Calculated properties

## Pb2Cd2SnSe5 (space group C2/m)
WC results
computed widest gap near the Fermi level: 0.325 eV
computed gap between filled and empty levels: 0.325 eV

## HfSe3 (space group P21/m), sheet, 1 layer
LDA results
electron affinity: 5.04 eV

## ThC, (001) film, about 8 Å thick, with Zr for the outermost Th
v2-sregTM results
work function: 4.21 eV

## OsSbTe (100) (space group P2_1/c), d_slab = 12.1 Å
PBEsol results
computed smallest direct gap: 0.326 eV

## famatinite (Cu3SbS4)
HSE06 results
density of states within about 0.4 eV of the Fermi level: 0.009 states/eV per atom

## CoS2Cl2 (space group C2/m), N on the S site (3-fold site), sublattice concentration 1/12
r2SCAN results
net spin moment of the cell: 0.999 μB
largest spin moment on one atom: 0.258 μB

## Fr2TaSCl5 (space group I4mm), neutral Fr vacancy, supercell size: 36 atoms
r2SCAN results
computed widest gap near the Fermi level: 2.535 eV
computed gap between filled and empty levels: 0.000 eV

## BeZn5S3Se3 (space group Cm), neutral Be interstitial, supercell size: 36 atoms
r²SCANh results
computed widest gap near the Fermi level: 2.062 eV
computed gap between filled and empty levels: 2.062 eV

## CaSn2Te3 (space group P-3m1), (10-10) surface, 7.7 Å film
r2SCAN results
surface energy: 0.41 J/m2

## WInO4 (space group P2_1/c), S on the O site (2-fold site), sublattice concentration 1/16
HSE06 results
density of states within about 0.4 eV of the Fermi level: 0.247 states/eV per atom

## LaRuGe3 (space group I4mm), (100) surface, 6.6 Å film
r2SCAN results
surface energy: 1.17 J/m2

## Ti2WAgAl8 (space group P4mm)
PBEsol results
density of states within about 0.4 eV of the Fermi level: 0.567 states/eV per atom
spin polarisation near the Fermi level: 0.17 %
largest spin moment on one atom: 0.180 μB